Calculated properties

At the rev-vdW-DF2//r2SCAN+rVV10 level, ZrCp(NMe2)3 adsorbed on Si(100)-(2×1), with one F on each dimer atom (adsorbed as the whole molecule, 0.85 per square nanometre) (remark: not checked against measurements; at best metastable, as a reacted form is lower in r2SCAN+rVV10) shows an adsorption energy (negative if bound) of -1.30 eV. At the HSE06-D3//r2SCAN+rVV10 level, HBr on fluorinated α-Al2O3(1-102) with 8.2 nm⁻² terminal F and 8.2 nm⁻² bridging F (adsorbed as the whole molecule, 0.82 per square nanometre) (remark: not checked against measurements; the surface is metastable, as it has a lower form) shows an adsorption energy (negative if bound) of -0.24 eV. At the r2SCAN+rVV10//rev-vdW-DF2 level, H2* on H-precovered Ir(211), 9.1 H nm⁻² (1.09 nm² of surface per periodic cell) (remark: the same calculation in rev-vdW-DF2 missed its lab check on clean surfaces) shows an adsorption energy (negative if bound) of -0.07 eV. At the r2SCAN+rVV10//rev-vdW-DF2 level, RuCl2(CO)3 on Ru/Si-terminated CsCl-type RuSi(110) precovered with 4.1 I atoms per square nanometre (0.97 nm² of surface per periodic cell) (remark: the same calculation in rev-vdW-DF2 missed its lab check on clean surfaces) shows an adsorption energy (negative if bound) of -1.96 eV. At the r2SCAN+rVV10//rev-vdW-DF2 level, TaI5 adsorbed on I-precovered (5.7 nm⁻²) Al-terminated Al3Ta(110) (1.4 nm² of surface per periodic cell) (remark: the same calculation in rev-vdW-DF2 missed its lab check on clean surfaces) shows an adsorption energy (negative if bound) of -0.75 eV. According to optB88-vdW//rev-vdW-DF2, Al(dmap)(CH3)2 adsorbed on Al-terminated Ni2Al3(10-11) (dmap: 1-dimethylamino-2-propoxide) (remark: the same calculation in rev-vdW-DF2 missed its lab check) has an adsorption energy (negative if bound) of -1.69 eV and a formation energy (against Al(s), CH4(g), H2O(g), NH3(g) and H2(g)) of 2.22 eV. At the r2SCAN+rVV10//rev-vdW-DF2 level, SiH2Cl2 on silicon-terminated CoSi2(111) with a pre-existing 1,4-diisopropyl-1,4-diazabutadiene (iPr-DAD) coverage of 0.7 per nm² (1.49 nm² cell, iPr-dad: 1,4-diisopropyl-1,4-diazabutadiene) (remark: the same calculation in rev-vdW-DF2 missed its lab check on clean surfaces) shows an adsorption energy (negative if bound) of -0.44 eV. At the r2SCAN+rVV10 level, C5H5N adsorbed on bare ZrN(100) (adsorbed as the whole molecule, 0.73 per square nanometre) (remark: this method missed its lab check) shows an adsorption energy (negative if bound) of -2.32 eV. At the r2SCAN+rVV10 level, SiF4 adsorbed on aminated monoclinic HfO2(001), with 3.8 bridging NH2 and 3.8 bridging OH per nm² (coverage 0.95 per nm², intact) (remark: not checked against measurements; the surface is metastable, as it has a lower form) shows an adsorption energy (negative if bound) of -1.31 eV. At the HSE06-D3//r2SCAN+rVV10 level, GaMe3 adsorbed on Ge(111), with one H on each top Ge atom (adsorbed as the whole molecule, 0.80 per square nanometre) (remark: not checked against measurements) shows an adsorption energy (negative if bound) of -0.54 eV. According to r2SCAN+rVV10//rev-vdW-DF2, CH3 adsorbed on (211)-oriented rhodium after prior adsorption of 1.7 C₅H₅ groups per nm² (1.78 nm² of surface per periodic cell) (remark: the same calculation in rev-vdW-DF2 missed its lab check on clean surfaces; the search may have missed a lower arrangement of the layer; the slab's lower magnetic state isn't used) has an adsorption energy (negative if bound) of -2.36 eV. According to HSE06-D3//r2SCAN+rVV10, MoO2Cl2 on AlN(10-10) with each top-layer Al capped by one F and each top-layer N by one H (adsorbed as the whole molecule, 1.08 per square nanometre) (remark: not checked against measurements) has an adsorption energy (negative if bound) of -0.99 eV. According to rev-vdW-DF2, NiCp(NO) adsorbed on Ni-terminated δ-Ni2Si(100) (axes b < a < c) precovered with 7.6 H per nm² (1.05 nm² cell) (remark: this method missed its lab check on clean surfaces; the layer rearranges into a higher form than its reference, and a lower one may exist) has an adsorption energy (negative if bound) of -2.35 eV. According to rev-vdW-DF2, MoO2(C5H7O2)2 on the Mo(321) surface precovered with 7.8 H per nm² (1.67 nm² cell, acac: acetylacetonate) (remark: this method missed its lab check on clean surfaces) has an adsorption energy (negative if bound) of -6.39 eV. According to ωB97M-V//r2SCAN+rVV10, CH4 on beta-Si3N4 (10-10) having 4.5 NH2/nm² plus 4.5 NH/nm² (adsorbed as the whole molecule, 0.76 per square nanometre) (remark: not checked against measurements) has an adsorption energy (negative if bound) of -0.22 eV. According to HSE06-D3//r2SCAN+rVV10, aniline adsorbed on a free monolayer of MoSe2 (adsorbed as the whole molecule, 0.66 per square nanometre) (remark: not checked against measurements) has an adsorption energy (negative if bound) of -0.87 eV.